Simulation summary

Formula; Case; Method; Remark; Filled Kohn-Sham defect level relative to the conduction band minimum, charge -1 [eV]
single H substituting for one O in amorphous Sn–Zn oxide of composition Sn:Zn = 2:1; mean over sites; DD-PBE0; "a learned potential made the glass; not checked against measurements; leaves out levels buried in the valence band, so may be too shallow; some of its traps are shallow in r2SCAN, and may ionise in a larger cell"; -1.53